Calculations on F12 Hg4 K3 in No. 204 with r²SCAN yield a bare plasma frequency ωpl of 1.84 eV, an rms band velocity at the Fermi level of 2.79 ×10⁵ m/s and a product of electrical resistivity ρ and carrier mean free path λ of 40.8 ×10⁻¹⁶ Ω m².

Calculations on L12 Ag3Au in Pm-3m with r²SCAN yield a bare plasma frequency ωpl of 8.52 eV, an rms band velocity at the Fermi level of 13.9 ×10⁵ m/s and a product of electrical resistivity ρ and carrier mean free path λ of 9.85 ×10⁻¹⁶ Ω m².

Calculations on La2 Ni1 Rh4 Sb3 in No. 115 with r²SCAN yield a bare plasma frequency ωpl of 2.52 eV, an rms band velocity at the Fermi level of 2.83 ×10⁵ m/s, a product of electrical resistivity ρ and carrier mean free path λ of 24.8 ×10⁻¹⁶ Ω m², a minimum unscreened plasma frequency of 1.73 eV, a largest principal plasma frequency of 2.84 eV and a ρλ product along the best axis of 20.1 ×10⁻¹⁶ Ω m².

With r²SCAN, we obtain for Al1 V1 Zr1 in No. 74 a bare plasma frequency ωpl of 2.27 eV, an rms band velocity at the Fermi level of 2.41 ×10⁵ m/s, a product of electrical resistivity ρ and carrier mean free path λ of 25.0 ×10⁻¹⁶ Ω m², a minimum unscreened plasma frequency of 1.75 eV, a largest principal plasma frequency of 2.83 eV and a ρλ product along the best axis of 17.4 ×10⁻¹⁶ Ω m².

Calculations on Ge1 Pd4 in No. 2 with r²SCAN yield a bare plasma frequency ωpl of 4.97 eV, an rms band velocity at the Fermi level of 5.47 ×10⁵ m/s, a product of electrical resistivity ρ and carrier mean free path λ of 11.6 ×10⁻¹⁶ Ω m², a minimum unscreened plasma frequency of 4.70 eV, a largest principal plasma frequency of 5.12 eV and a ρλ product along the best axis of 11.1 ×10⁻¹⁶ Ω m².

Calculations on Ca3Pd2Ag2 in Cmmm with r²SCAN yield a bare plasma frequency ωpl of 4.99 eV, an rms band velocity at the Fermi level of 7.27 ×10⁵ m/s, a product of electrical resistivity ρ and carrier mean free path λ of 15.6 ×10⁻¹⁶ Ω m², a minimum unscreened plasma frequency of 4.40 eV, a largest principal plasma frequency of 5.93 eV and a ρλ product along the best axis of 11.0 ×10⁻¹⁶ Ω m².

With r²SCAN, we obtain for S3 Se2 Te1 Y6 in No. 12 a bare plasma frequency ωpl of 3.21 eV, an rms band velocity at the Fermi level of 5.47 ×10⁵ m/s, a product of electrical resistivity ρ and carrier mean free path λ of 28.1 ×10⁻¹⁶ Ω m², a minimum unscreened plasma frequency of 1.93 eV, a largest principal plasma frequency of 3.73 eV and a ρλ product along the best axis of 21.3 ×10⁻¹⁶ Ω m².

With r2SCAN+U+rVV10, we obtain for Br6 Ca1 K1 Mn1 in No. 163 a bare plasma frequency ωpl of 0.44 eV, an rms band velocity at the Fermi level of 0.43 ×10⁵ m/s, a product of electrical resistivity ρ and carrier mean free path λ of 117 ×10⁻¹⁶ Ω m², a minimum unscreened plasma frequency of 0.28 eV, a largest principal plasma frequency of 0.50 eV and a ρλ product along the best axis of 92.4 ×10⁻¹⁶ Ω m².

Calculations on Cu2 Fe1 Pd2 in No. 12 with r²SCAN yield a bare plasma frequency ωpl of 5.78 eV, an rms band velocity at the Fermi level of 6.26 ×10⁵ m/s, a product of electrical resistivity ρ and carrier mean free path λ of 10.9 ×10⁻¹⁶ Ω m², a minimum unscreened plasma frequency of 5.53 eV, a largest principal plasma frequency of 5.95 eV and a ρλ product along the best axis of 9.88 ×10⁻¹⁶ Ω m².

With r²SCAN, we obtain for Rh3 Ta1 Ti2 in No. 123 a bare plasma frequency ωpl of 4.78 eV, an rms band velocity at the Fermi level of 3.51 ×10⁵ m/s, a product of electrical resistivity ρ and carrier mean free path λ of 8.55 ×10⁻¹⁶ Ω m², a minimum unscreened plasma frequency of 4.67 eV, a largest principal plasma frequency of 4.83 eV and a ρλ product along the best axis of 8.31 ×10⁻¹⁶ Ω m².

With r²SCAN, we obtain for C2 Mo1 Nd2 in No. 136 a bare plasma frequency ωpl of 1.99 eV, an rms band velocity at the Fermi level of 2.42 ×10⁵ m/s, a product of electrical resistivity ρ and carrier mean free path λ of 33.7 ×10⁻¹⁶ Ω m², a minimum unscreened plasma frequency of 1.22 eV, a largest principal plasma frequency of 2.28 eV and a ρλ product along the best axis of 26.8 ×10⁻¹⁶ Ω m².

With r²SCAN, we obtain for Ge1 Nb1 Ta1 in No. 62 a bare plasma frequency ωpl of 3.19 eV, an rms band velocity at the Fermi level of 4.51 ×10⁵ m/s, a product of electrical resistivity ρ and carrier mean free path λ of 22.9 ×10⁻¹⁶ Ω m², a minimum unscreened plasma frequency of 2.67 eV, a largest principal plasma frequency of 3.53 eV and a ρλ product along the best axis of 19.2 ×10⁻¹⁶ Ω m².